r2SCAN run on GaPdRhNi (space group F-43m, no. 216) finished: reflectance at 450 nm = 55 %, reflectance at 550 nm = 60 %, reflectance at 633 nm = 56 %, reflectance at 650 nm = 56 %
r2SCAN run on Au2Y3La (space group Pmc21, no. 26) finished: reflectance at 450 nm = 47 %, reflectance at 550 nm = 54 %, reflectance at 633 nm = 56 %, reflectance at 650 nm = 56 %
r2SCAN run on InAu2Ca2 (space group Immm, no. 71) finished: reflectance at 450 nm = 62 %, reflectance at 550 nm = 71 %, reflectance at 633 nm = 74 %, reflectance at 650 nm = 74 %
r2SCAN run on PtRhNiCo (space group I-4m2, no. 119) finished: reflectance at 450 nm = 67 %, reflectance at 550 nm = 69 %, reflectance at 633 nm = 72 %, reflectance at 650 nm = 71 %
r2SCAN run on Ga6Cu6Zr (space group Immm, no. 71) finished: reflectance at 450 nm = 56 %, reflectance at 550 nm = 54 %, reflectance at 633 nm = 56 %, reflectance at 650 nm = 57 %
r2SCAN run on Ga3IrMg2 (space group R-3m, no. 166) finished: reflectance at 450 nm = 51 %, reflectance at 550 nm = 62 %, reflectance at 633 nm = 60 %, reflectance at 650 nm = 60 %
r2SCAN run on ZnNiCe (space group P-62m, no. 189) finished: reflectance at 450 nm = 55 %, reflectance at 550 nm = 54 %, reflectance at 633 nm = 57 %, reflectance at 650 nm = 58 %
r2SCAN run on AlMgScY (space group F-43m, no. 216) finished: reflectance at 450 nm = 54 %, reflectance at 550 nm = 55 %, reflectance at 633 nm = 59 %, reflectance at 650 nm = 59 %
r2SCAN run on TaPt3 (space group Pmmn) finished: reflectance at 450 nm = 54 %, reflectance at 550 nm = 52 %, reflectance at 633 nm = 51 %, reflectance at 650 nm = 51 %
r2SCAN run on IrMoHf2 (space group P4/mmm, no. 123) finished: reflectance at 450 nm = 53 %, reflectance at 550 nm = 49 %, reflectance at 633 nm = 52 %, reflectance at 650 nm = 52 %
r2SCAN run on Au4Y3Ca (space group R-3m, no. 166) finished: reflectance at 450 nm = 28 %, reflectance at 550 nm = 38 %, reflectance at 633 nm = 58 %, reflectance at 650 nm = 62 %
r2SCAN run on Y2SnC (space group R-3m) finished: reflectance at 450 nm = 43 %, reflectance at 550 nm = 49 %, reflectance at 633 nm = 50 %, reflectance at 650 nm = 51 %
r2SCAN run on CuIrGd (space group Imma, no. 74) finished: reflectance at 450 nm = 55 %, reflectance at 550 nm = 56 %, reflectance at 633 nm = 57 %, reflectance at 650 nm = 57 %
r2SCAN run on Al3Zn5Ba2 (space group P-4m2, no. 115) finished: reflectance at 450 nm = 55 %, reflectance at 550 nm = 59 %, reflectance at 633 nm = 56 %, reflectance at 650 nm = 56 %
r2SCAN run on PtPdBa (space group Imma, no. 74) finished: reflectance at 450 nm = 42 %, reflectance at 550 nm = 55 %, reflectance at 633 nm = 54 %, reflectance at 650 nm = 54 %
r2SCAN run on ZnAuNi6N2 (space group Fm-3m, no. 225) finished: reflectance at 450 nm = 37 %, reflectance at 550 nm = 37 %, reflectance at 633 nm = 36 %, reflectance at 650 nm = 39 %
r2SCAN run on RuCuAl2 (space group P4/mmm) finished: reflectance at 450 nm = 41 %, reflectance at 550 nm = 49 %, reflectance at 633 nm = 57 %, reflectance at 650 nm = 56 %
r2SCAN run on Au6MgCa3Ge4 (space group Imm2, no. 44) finished: reflectance at 450 nm = 53 %, reflectance at 550 nm = 50 %, reflectance at 633 nm = 50 %, reflectance at 650 nm = 50 %
r2SCAN+rVV10 run on YTe (space group P-6m2, no. 187) finished: reflectance at 450 nm = 35 %, reflectance at 550 nm = 32 %, reflectance at 633 nm = 33 %, reflectance at 650 nm = 33 %
r2SCAN run on Ir3Si (space group I4/mcm, no. 140) finished: reflectance at 450 nm = 60 %, reflectance at 550 nm = 56 %, reflectance at 633 nm = 58 %, reflectance at 650 nm = 57 %
r2SCAN run on In2AuNa3 (space group Fd-3m, no. 227) finished: reflectance at 450 nm = 53 %, reflectance at 550 nm = 54 %, reflectance at 633 nm = 65 %, reflectance at 650 nm = 66 %
r2SCAN run on AlTi3 (space group Pm-3n, no. 223) finished: reflectance at 450 nm = 53 %, reflectance at 550 nm = 58 %, reflectance at 633 nm = 64 %, reflectance at 650 nm = 64 %
r2SCAN run on Hf2Pd9Bi (space group P4/mmm) finished: reflectance at 450 nm = 61 %, reflectance at 550 nm = 59 %, reflectance at 633 nm = 56 %, reflectance at 650 nm = 55 %
r2SCAN run on SnAgHo (space group P63mc, no. 186) finished: reflectance at 450 nm = 47 %, reflectance at 550 nm = 56 %, reflectance at 633 nm = 58 %, reflectance at 650 nm = 57 %
r2SCAN+rVV10 run on Ba2Pd2Bi3 (space group Cmcm) finished: reflectance at 450 nm = 40 %, reflectance at 550 nm = 46 %, reflectance at 633 nm = 47 %, reflectance at 650 nm = 48 %
r2SCAN run on SnNb2C (space group C2/m, no. 12) finished: reflectance at 450 nm = 47 %, reflectance at 550 nm = 47 %, reflectance at 633 nm = 48 %, reflectance at 650 nm = 49 %
r2SCAN run on Ga8Rh3Sc3 (space group Immm, no. 71) finished: reflectance at 450 nm = 53 %, reflectance at 550 nm = 52 %, reflectance at 633 nm = 52 %, reflectance at 650 nm = 52 %
r2SCAN run on Ga5ZnRh6 (space group Cmmm, no. 65) finished: reflectance at 450 nm = 48 %, reflectance at 550 nm = 47 %, reflectance at 633 nm = 45 %, reflectance at 650 nm = 46 %
r2SCAN run on SrCa2MgPd (space group P4/mmm) finished: reflectance at 450 nm = 51 %, reflectance at 550 nm = 62 %, reflectance at 633 nm = 67 %, reflectance at 650 nm = 66 %
r2SCAN run on AuPt3 (space group Pm-3m, no. 221) finished: reflectance at 450 nm = 65 %, reflectance at 550 nm = 72 %, reflectance at 633 nm = 74 %, reflectance at 650 nm = 74 %
r2SCAN run on Zn4PtZr5 (space group P4/mmm, no. 123) finished: reflectance at 450 nm = 52 %, reflectance at 550 nm = 58 %, reflectance at 633 nm = 56 %, reflectance at 650 nm = 56 %
r2SCAN run on PdTi2C (space group P63/mmc, no. 194) finished: reflectance at 450 nm = 44 %, reflectance at 550 nm = 45 %, reflectance at 633 nm = 42 %, reflectance at 650 nm = 42 %